Calculated properties

Tin substituting for lanthanum in hexagonal La<sub>2</sub>O<sub>3</sub> (P-3m1) (spin magnetic moments of 1 and 0 μB in charge states 0 and -1, respectively) was studied in HSE (remark: one charge is never the lowest (negative U); such values missed their lab check), where its emission width at 0 K (electron capture at charge 0) equals 0.53 eV.
Within HSE, Al on C's site next to a vacancy of C in C (Fd-3m) (net spin 0 μB at charge +1 and 1 μB at charge 0) (remark: such values missed their lab check) is found to have an emission width at 0 K (electron capture at charge +1) of 0.23 eV and an emission width at 0 K (hole capture at charge 0) of 0.24 eV.
A tungsten vacancy defect in tungstenite (WS<sub>2</sub>) (P6<sub>3</sub>/mmc) (spin magnetic moments of 0 and 1 μB in charge states 0 and -1, respectively) was studied in HSE (remark: such values missed their lab check), where its emission width at 0 K (hole capture at charge -1) equals 0.07 eV.
Within r²SCAN, carbon substituting for oxygen in ordered Hf<sub>0.5</sub>Zr<sub>0.5</sub>O<sub>2</sub> (Pc) (O position, neighbour shell 2 Hf + 2 Zr averaging 2.19 Å, spin moment 1 μB at q = +3, 0 μB at q = +2) (remark: it has rearranged away from the named sites; such values missed their lab check) is found to have an emission width at 0 K (electron capture at charge +3) of 0.47 eV.